Calculated properties

## A15 Ta3Au
DFT (PBEsol) results
density of states within about 0.4 eV of the Fermi level: 1.104 states/eV per atom

## Ge5Si (P21), (001) facet, 11.8 Å film, hydrogen-capped
hybrid DFT (HSE06) results
calculated smallest direct gap: 1.589 eV

## Ca3Cu4Ga4 (I-43m), Pt incorporated on the Cu sublattice, 1 in 16
r2SCAN-L results
remark: doubtful: it includes the strain energy of another functional's geometry
substitution energy: -1.40 eV

## GdCu2In (Fm-3m)
N12 results
remark: doubtful: it includes the strain energy of another functional's geometry
energy of formation: -0.30 eV per atom

## BaAuO2 (R-3m), (11-20) facet, 10.4 Å film
DFT (PBEsol) results
work function: 4.48 eV

## HgSnS (P21/m)
DFT (PBEsol) results
shortest distance between two atoms: 2.640 Å

## Fe3Co2Pt4Ni (Pmm2), (110) facet, 6.4 Å film
DFT (r2SCAN) results
work function: 4.96 eV

## MgSc3Ru2 (P4/mmm), (110) facet, 9.1 Å film
HISS results
remark: doubtful
density of states within about 0.2 eV of the Fermi level: 0.499 states/eV per atom

## WRh2Co, (100) film, about 8 Å thick ({0001} on the underlying hexagonal axes), with Ir for the outermost Co
rev-vdW-DF2 results
work function: 5.59 eV

## Pt2PdNi4 (R3m), Al incorporated on the Ni sublattice (next to 9 Ni and 3 Pd), 25% Al
PBEsol+DMFT results
largest lasting moment of a d shell in the paramagnet: 0.507 μB
largest instantaneous moment of a d shell: 1.059 μB

## SiGe (C2)
hybrid DFT (HSE06) results
volume: 21.3 Å³ per atom

## AgNiTe2 (R-3m)
DFT (r2SCAN) results
density of states within about 0.4 eV of the Fermi level: 0.534 states/eV per atom

## LiInSi2O6 clinopyroxene, Pb incorporated on the In sublattice, 1 in 4
hybrid DFT (HSE06) results
remark: doubtful: it includes the strain energy of another functional's geometry
substitution energy: 3.07 eV

## Cs2IrFCl5 (I4mm), neutral F self-interstitial, 36-atom cell, from the pure elements
BEEF-vdW results
remark: doubtful: it includes the strain energy of another functional's geometry
defect formation energy: -0.65 eV

## ZrRhCuIn (F-43m), (110) facet, 4.5 Å film
DFT (r2SCAN) results
work function: 4.03 eV

## LaGa3 (C2/m), (001) surface, 20.8 Å film
BEEF-vdW results
density of states within about 0.2 eV of the Fermi level: 0.330 states/eV per atom

## Na2CdSnS4 (I-4)
hybrid DFT (HSE06) results
calculated band gap: 3.05 eV

## Hf2MnIn (P4/mmm), (110) facet, 8.9 Å film
vdW-DF-cx results
work function: 4.44 eV

## Cd5SeTe4 (Imm2), (100) facet, 9.1 Å film
DFT (r2SCAN) results
electron affinity: 3.81 eV

## Sr2Pt4NiGe3 (P-4m2), Ga incorporated on the Pt sublattice (site 2 of 3), 6.25% Ga
DFT (r2SCAN) results
lattice constant a: 4.334 Å
lattice constant c: 10.21 Å
mean distance from the doped site to its 4 nearest neighbours: 2.570 Å
change in volume per atom: 0.160 %

## HfZrS3Se (C2/m)
r2SCAN+D3(BJ) results
hole mass (harmonic mean over directions): 0.763 m_e

## CuLi4 (I4/m)
HSEsol+SOC results
density of states within about 0.4 eV of the Fermi level: 0.335 states/eV per atom

## MgCu2SnSe4 (Pmn21), (110) surface, 10.6 Å film
r2SCAN+rVV10 results
electron affinity: 4.08 eV

## Si8Ge3Sn5 (P1), C incorporated on the Sn sublattice (next to 1 Ge and 3 Si), 1 in 10
r2SCAN+SOC results
remark: doubtful: it includes the strain energy of another functional's geometry
substitution energy: 2.24 eV